Computed values

At the PBE level, K2HgSnBr6 (P4/mmm) (on the lattice of K2HgSnCl6) shows a D(E) averaged from about 0.2 eV below to about 0.2 eV above E_F of 0.090 states/eV per atom. According to CHGNet 0.3.0 (machine-learned potential), BaAl2B2O7 (R32) (+1.5% biaxial strain in the (0001) plane) has a strain energy E_s of 2.373 meV/atom and an avg. in-plane stress (+ = tension) of 1.591 GPa.